Simulation summary

Task: estimate the GGA-PBEsol result for the (010) surface of ScHfGe4 in Amm2 (5.7 Å film) (remark: doubtful: the cells may differ in a second way, such as a distortion that only some of them made, so their differences needn't come from the stated change).
Answer: surface energy σ 1.80 J/m2